Simulation summary

At the binary-encounter-Bethe (BEB) theory on G0W0 levels//ωB97X-D3(BJ) level, gaseous Zr(vinyl)(NMe2)3 (name: tris(dimethylamido)(vinyl)zirconium) (remark: not checked against measurements) shows an electron-impact TICS at 10 eV of 1.22 Å², an electron-impact TICS at 12 eV of 3.23 Å², an electron-impact TICS at 15 eV of 7.05 Å², an electron-impact TICS at 20 eV of 15.3 Å², an electron-impact TICS at 30 eV of 26.8 Å² and an electron-impact TICS at 50 eV of 35.8 Å².
At the HSE06 on r2SCAN geometries level, an O atom (bonded to 2 Ga and 1 Zn; 3.96 Å from the defect) at interstitial H (charge +1; as a hydroxyl; nearest metals Ga at 2.3 Å, Zn at 2.5 Å, Zn at 2.5 Å, Ga at 2.9 Å and Ga at 3.1 Å) in amorphous Ga-Zn-O with Ga:Zn = 2:1 (remark: such values missed their lab check; a learned potential made the glass) shows a ¹⁷O quadrupolar coupling constant C_Q of 6.23 MHz.
According to r2SCAN+rVV10, sphalerite-structure GaN:(Li,Ta) with 16.7 at.% Li and 16.7 at.% Ta relative to all cations (stress-free, Ga₃₂Li₈Ta₈N₄₈ SQS supercell, one configuration) (remark: not checked against measurements) has a lattice parameter a of 4.557 angstrom.
At the PBEsol on r2SCAN geometries level, Be diffusion by exchange with a vacancy in Ta (Im-3m) (substituting for Ta, as a complex with a vacant Ta site) (remark: not checked against measurements) shows a 3D migration barrier of 0.92 eV, an energy of the highest solute–vacancy exchange transition state above the lowest-energy solute–vacancy pair of 0.83 eV and a binding energy of the solute–vacancy pair (positive values mean binding) of 0.48 eV.
According to r2SCAN+rVV10, a ferroelectric Pca2_1 HfO₂(001) film sandwiched between Re(0001) electrodes under short-circuit conditions (thickness 8 cation layers, hcp-Re strained to the film's in-plane lattice, single domain, abrupt interfaces, cubic fluorite as the polarization reference) (remark: this method missed its lab check; the electrode is strained by up to 5.3%; includes any change in the interface's bonding) has a change in electron Schottky barrier height on polarization reversal (P away from minus toward the electrode) of -1.35 eV and an effective screening length λ_eff of -0.087 angstrom.
At the HSE level, Cu(In) in zinc-blende InP (remark: less sure for a partly filled d or f shell; this method missed its lab check) shows a double acceptor level (−1/−2) above Ev of 0.67 eV and a double acceptor level (−1/−2) below Ec of 0.74 eV.
At the rev-vdW-DF2 on r2SCAN+rVV10 geometries level, the reaction Na-O + NH3 → Na-NH2 + H-O of one molecule with one Na-O bond in vitreous Na₂Si₂O₅ (one representative site: d(Na–O) = 2.28 Å, attacked Na neighbors 5 O, leaving O neighbors 1 Si + 3 Na, ∠Na–O–X = 86°, 99°, 134° from this bond) (remark: barely checked against measurements; a learned potential made the glass; other bonds change too; probably about 0.2 eV too low, to judge by coupled cluster on molecules; the search is unsure in glasses with a metal; includes the molecule's move from another atom, where it may react more easily) shows a barrier to reaction from the molecule's energetically most favourable state beside the bond of 1.55 eV.
At the r²SCAN level, the Ru_Mo-O_i pair in Mo (Im-3m) (108-site supercell, pair separation 2.95 Å, 2 common host neighbors, O coordinated by 4 Mo) (remark: not checked against measurements; the interaction reaches far, so further shells and periodic images may matter) shows a binding energy (positive for attraction) of 0.178 eV.
According to LAK on r2SCAN geometries, an In atom (bonded to 5 O; to 6 O without the defect; 3.52 Å from the defect) at interstitial H (charge -1; as a hydroxyl; nearest metals Zn at 2.5 Å, In at 2.6 Å, In at 2.8 Å, Zn at 2.8 Å and In at 3.5 Å) in amorphous In-Zn-O with In:Zn = 1:1 (remark: such values missed their lab check, which had only other elements; a learned potential made the glass; it may ionize in a larger cell; metals trap two of the electrons, and in HSE06 such forms are almost never as stable as charge +1; includes a lasting rearrangement of the glass) has a ¹¹⁵In quadrupole coupling C_Q (eQV_zz/h) of -199 MHz.
According to harmonic transition-state theory on rev-vdW-DF2, CH₃OH* → CH₂OH* + H* on the Sc/Si-terminated ScSi(010) surface (lattice constants c < a < b) (remark: this method missed its lab check on barriers) has a log10 of the forward rate coefficient in s⁻¹ at 200 °C of 1.6, a log10 of the forward rate coefficient in s⁻¹ at 300 °C of 3.4, a log10 of the forward rate coefficient in s⁻¹ at 400 °C of 4.6, a lg(k_rev/s⁻¹) at 300 °C, site-normalised, unit coverages of 2.3 and a log10 of the reactive sticking probability at 300 °C of -4.6.
At the r2SCAN+rVV10 on r2SCAN geometries level, an extra Ag atom in amorphous Al2O3 (mean over cells' lowest sites) (remark: not checked against measurements; a learned potential made the glass) shows a double donor level (+2/+1) above Ev of 0.21 eV and a transition level (+1/−1) above Ev of 3.17 eV.
At the r2SCAN + T-matrix and Boltzmann transport level, interstitial Mn in zinc-blende GaAs (F-43m) (charge +2, 5 unpaired electrons, no free-carrier scattering, 1e20 defects/cm³, 300 K, relaxation-time approximation) (remark: this method missed its lab check on dopants that give free carriers; the defect's scattering is probably a little low; leaves out scattering by the defect's spin or reorientation) shows a frequency below which phonons carry 50% of the heat of 1.5 THz and a phonon MFP Λ at κ_cum/κL = 50% of 260 nm.
At the r2SCAN+rVV10 on rev-vdW-DF2 geometries level, an ordered monolayer of the carboxylic acid C7HF5O2 (R-COOH → RCOO* + H*, R = pentafluorophenyl, H* on a surface anion) on pristine (10-10) face of GaN (Γ = 2.43 molecules nm⁻², 2/cell) (remark: this kind of calculation missed its lab check; such changes were mostly too negative) shows a ΔWF upon coating (vacuum-level offset, band bending not included) of -0.45 eV.
According to r2SCAN+rVV10 + transition-state theory with a kT/h prefactor, a Ge3≡Ge• dangling bond near the GeO₂/Ge(001) interface (0.9 Å into the Ge from interface 1, total charge 0, reaction: Ge-F + H2O → Ge-OH + HF) (remark: one path at one site in one model; HSE06 and r2SCAN have different tops; not checked against measurements) has a log10 kf (kf in s⁻¹, ZPE-corrected) at 125 °C of 1.3, a log10 kf (kf in s⁻¹, ZPE-corrected) at 400 °C of 6.3, a log10 of the reverse-reaction rate per second with zero-point vibrational energy correction, 125 °C of 3.9 and a log10 of the reverse-reaction rate per second with zero-point vibrational energy correction, 400 °C of 7.8.
According to r2SCAN+rVV10//rev-vdW-DF2, the reaction Ir(C2H4)2(acac)* → Ir(C2H4)2* + acac* on Ir(111) precovered with 2.5 acac per nm² (1.61 nm² cell, acac: acetylacetonate) (remark: the same calculation in rev-vdW-DF2 missed its lab check on clean surfaces' barriers; the barrier may be far too high, as the path may not begin at the reactant's lowest pose; it binds differently on the clean surface) has a change in apparent activation energy relative to the clean surface, both measured from the gas phase of 2.62 eV.
At the r²SCAN level, Sb(Si) in titanium silicide TiSi₂ (Fddd) (chemical potentials bounded by the elemental phases or spontaneous vacancy formation, competing compounds not considered) (remark: not checked against measurements) shows a heat of solution of bulk antimony at the Ti-rich limit of 0.31 eV and a heat of solution of bulk antimony at the Si-rich limit of 1.11 eV.
At the HSE level, Cu(Ge) in diamond-cubic Ge (at the measured lattice, charge 0, spin 1/2, about Cs symmetry, nucleus: Ge with 4 Ge at 2.45 to 2.48 Å, 3.95 Å from the atom with the most spin, mean of 2 alike) (remark: probably depends on the cell's size; sensitive to the k-mesh; the isotropic part lacks core polarization) shows a ⁷³Ge principal hyperfine coupling constant of smallest magnitude of -1.82 MHz, a principal HFCC A(⁷³Ge), intermediate in magnitude of -2.03 MHz and a ⁷³Ge principal hyperfine coupling constant (largest in magnitude) of -5.28 MHz.
According to r2SCAN+rVV10 on rescaled r2SCAN geometries, Bᵢ in Au (Fm-3m) (B in its ground-state site, adjacent to 6 Au, reference state: alpha-rhombohedral boron) (remark: the same calculation in r2SCAN missed its lab check on heats of solution) has an energy of solution ΔE_sol (ZPE not included) of 1.89 eV.
According to HSE06-D3(BJ)//r2SCAN+rVV10, the etch step (*O)3Si(OH) + HF(g) + H2O(g) → (*O)3SiF + H2O(g) + H2O(g) (HF replacing OH, with H2O as the proton's relay) on silanol-terminated alpha-cristobalite SiO₂ (101) surface, 4.9 OH nm⁻², all single silanols (1.63 nm² supercell) (remark: not checked against measurements) has an E_ads of both molecules together before reaction (negative if bound) of -1.37 eV, a ΔE_rxn (separated reactants → separated products) of -0.23 eV, an E_rxn at the best site found, isolated reactants to isolated products of -0.32 eV, a ΔE_rxn (separated reactants → adsorbed products, before desorption) of -1.41 eV and a ΔE_des for both gaseous products of 1.19 eV.
According to TASK, V_Si near the SiO₂/Si₀.₇₅Ge₀.₂₅(110) interface (Si₀.₇₅Ge₀.₂₅ pseudomorphic to Si) (d_int = 8.7 Å in Si₀.₇₅Ge₀.₂₅ (interface #1), 1NN shell: 3 Ge, 1 Si) (remark: one site in one model; not converged with the cell's size; the same calculation in HSE06 missed its lab check) has an effective U for charge state +1 of 0.19 eV and an effective U for charge state 0 of 0.80 eV.
According to DD-PBE0 on HSE06 geometries, Ga on Si's site next to interstitial F in 4H-SiC (P63mc) (4H polytype, charge -1, spin 1/2, on the hexagonal site of Si, about C1 symmetry, nucleus: C with 3 Si at 1.85 to 1.87 Å and 1 Ga at 1.93 Å, 3.45 Å from the atom with the most spin) (remark: this charge is never the stable one) has an isotropic ¹³C hyperfine coupling constant of 9.53 MHz, a ¹³C anisotropic hyperfine parameter b (A∥ = a + 2b) of 5.20 MHz and a local spin population from Voronoi analysis of 0.047 electrons.
At the r²SCAN level, an In atom (bonded to 5 O; 3.78 Å from the defect) at an O vacancy holding one H (charge -1; as H on metal; the missing O was bonded to 2 Ga and 1 Zn; nearest metals Zn at 1.6 Å, Ga at 1.7 Å, Ga at 1.9 Å, Ga at 3.2 Å and Ga at 3.2 Å) in amorphous multicomponent oxide with In, Ga and Zn cations in a mole ratio of 1:4:1 (remark: not checked against measurements; a learned potential made the glass; metals trap two of the electrons, and in HSE06 such forms are almost never as stable as charge +1; without the cell's charged background, about 0.2 eV higher per unit of positive charge; with the core hole its sign may differ) shows an In 1s binding energy shift in the initial-state approximation, relative to the In mean in the pristine film of 0.11 eV and an In 1s binding energy shift in the initial-state approximation, relative to the same atom without the defect of -0.12 eV.
According to r2SCAN with HSE06 band edges, Cl(O) in ordered Mg₀.₅Zn₀.₅O (Pmc2₁) (ordered alloy, 2a site coordinated by 2 Mg and 2 Zn at an average distance of 1.98 Å) (remark: a further charge may be stable; this method missed its lab check) has a max. stable charge state q of 1 e and a minimum stable charge state of 0.00 e.
At the RPBE at r2SCAN's lattice level, Al on Y's site next to F on O's site in cubic Y2O3 (Ia-3) (charge +1, C1 symmetry) shows a mean Al–O distance (defect Al to 4 O neighbours) of 1.876 angstrom and a mean F–Y distance (defect F to 3 Y neighbours) of 2.291 angstrom.